DFT results

According to DFT-LDA, RuCu3Al6 in P3m1 (strained +3.6% in shear between [1-100] and [0001]) has an average DOS within approximately ±0.2 eV of the Fermi level of 0.206 states/eV per atom.

At the DFT-LDA level, Mg2Ir2Ga3 in C2/m ((001) plane strained biaxially by -1.2%) shows an average DOS within approximately ±0.2 eV of the Fermi level of 0.357 states/eV per atom.

According to LDA (VWN), Pd5SnTe2 in I4/mmm has an average DOS within approximately ±0.2 eV of the Fermi level of 0.361 states/eV per atom.

At the mBEEF level, Fe5Ga in Cmmm shows an average DOS within approximately ±0.2 eV of the Fermi level of 0.576 states/eV per atom, an electron spin polarization in an energy window around EF of -36.43 % and a maximum site-projected spin moment of 2.717 μB.

At the GGA-PBEsol level, Fe2Pt in C2/m (at 3 GPa) shows an average DOS within approximately ±0.2 eV of the Fermi level of 0.856 states/eV per atom, an electron spin polarization in an energy window around EF of -37.34 % and a maximum site-projected spin moment of 2.791 μB.

At the rMS-RPBEl level, SrCaIrGaO6 in Cm shows an average DOS within approximately ±0.2 eV of the Fermi level of 0.398 states/eV per atom, an electron spin polarization in an energy window around EF of -77.95 % and a maximum site-projected spin moment of 1.069 μB.

At the r2SCAN+rVV10 level, Ti4IrNi3 in R-3m ((0001) plane strained biaxially by +1.6%) shows an average DOS within approximately ±0.2 eV of the Fermi level of 1.177 states/eV per atom, a ΔE vs. the undeformed cell of 5.472 meV per atom and a mean biaxial stress (tension positive) of 4.055 GPa.

At the GGA-PBEsol level, Pd2B in Pnnm (+2.25% (001) biaxial strain, out-of-plane dimension fixed) shows an average DOS within approximately ±0.2 eV of the Fermi level of 0.287 states/eV per atom, a ΔE vs. the undeformed cell of 16.43 meV per atom and a mean biaxial stress (tension positive) of 8.798 GPa.

According to r2SCAN meta-GGA, SmNiRuGe2 in I-4m2 (at 4.5 GPa) (remark: doubtful: the cells may be in different spin or electronic states, so their differences needn't come from the stated change) has an average DOS within approximately ±0.2 eV of the Fermi level of 1.423 states/eV per atom, an electron spin polarization in an energy window around EF of 72.28 % and a maximum site-projected spin moment of 5.554 μB.

According to SOGGA, Ta2MnOs in P4/mmm has an average DOS within approximately ±0.2 eV of the Fermi level of 0.749 states/eV per atom, an average Fermi velocity of 3.182 10⁵ m/s, an electron spin polarization in an energy window around EF of 43.95 % and a maximum site-projected spin moment of 0.322 μB.

According to HSE06 hybrid DFT, Hf2VIn in P4/mmm ((001) plane strained biaxially by +1%) has an average DOS within approximately ±0.2 eV of the Fermi level of 0.593 states/eV per atom and an average Fermi velocity of 5.309 10⁵ m/s.

According to HSE06 hybrid DFT, Ti4Mo3 in Cm has an average DOS within approximately ±0.2 eV of the Fermi level of 0.741 states/eV per atom.

At the DFT-LDA level, CoCuAl in Imma shows an average DOS within approximately ±0.2 eV of the Fermi level of 1.061 states/eV per atom, an electron spin polarization in an energy window around EF of -61.72 % and a maximum site-projected spin moment of 0.904 μB.

At the AM05 level, Ni5In2Pb in I4/mmm shows an average DOS within approximately ±0.2 eV of the Fermi level of 0.656 states/eV per atom.

According to GGA-PBEsol, Ni7AlGe2 in I4/mmm ((001) plane strained biaxially by +1.5%) has an average DOS within approximately ±0.2 eV of the Fermi level of 0.416 states/eV per atom, a ΔE vs. the undeformed cell of 2.500 meV per atom and a mean biaxial stress (tension positive) of 2.213 GPa.

At the GGA-PBEsol level, CrCu5P in P4/mmm (remark: not the ground state) shows an average DOS within approximately ±0.2 eV of the Fermi level of 0.551 states/eV per atom, an electron spin polarization in an energy window around EF of 29.35 %, a maximum site-projected spin moment of 3.408 μB and an atomic orbital magnetic moment (most magnetic element) of -0.018 μB.

At the DFT-LDA level, TiRuRhAl in F-43m (-1.2% biaxial strain in the (110) plane) shows an average DOS within approximately ±0.2 eV of the Fermi level of 0.064 states/eV per atom, a ΔE vs. the undeformed cell of 5.740 meV per atom and a mean biaxial stress (tension positive) of -5.781 GPa.

According to GGA-PBEsol, In2Se in Fmm2 (at 3 GPa) has an average DOS within approximately ±0.2 eV of the Fermi level of 0.303 states/eV per atom and an average Fermi velocity of 9.023 10⁵ m/s.

At the r2SCAN meta-GGA level, Fe6BSi2 in P-62m shows an average DOS within approximately ±0.2 eV of the Fermi level of 0.378 states/eV per atom, an electron spin polarization in an energy window around EF of -50.90 %, a VRH shear modulus G of 104.4 GPa, a Young's modulus (Voigt–Reuss–Hill average) of 267.6 GPa, an elastic constant C11 of 344.2 GPa and an elastic constant C12 of 156.3 GPa.

According to AM05, CuHfN2 in I41/amd has an average DOS within approximately ±0.2 eV of the Fermi level of 0.431 states/eV per atom.

According to optPBE-vdW, FeCo2Sn in P4/mmm ((001) plane strained biaxially by -1.6%) has an average DOS within approximately ±0.2 eV of the Fermi level of 0.938 states/eV per atom, an average Fermi velocity of 2.383 10⁵ m/s, an electron spin polarization in an energy window around EF of -55.39 %, a maximum site-projected spin moment of 2.771 μB, a ΔE vs. the undeformed cell of 2.981 meV per atom and a mean biaxial stress (tension positive) of -1.407 GPa.

At the DFT-LDA level, A15 V3Au (+2% [110] uniaxial strain, lateral dimensions fixed) shows an average DOS within approximately ±0.2 eV of the Fermi level of 1.826 states/eV per atom.

According to r2SCAN meta-GGA, BaRhIrSn2 in I-4m2 ((100) plane strained biaxially by -1.2%) has an average DOS within approximately ±0.2 eV of the Fermi level of 0.376 states/eV per atom, a ΔE vs. the undeformed cell of 2.624 meV per atom and a mean biaxial stress (tension positive) of -1.470 GPa.

At the GAM level, CaAgSb in P-6m2 (remark: doubtful: it relaxed to a cell whose proportions differ from the given one's by over 8%) shows an average DOS within approximately ±0.2 eV of the Fermi level of 0.213 states/eV per atom.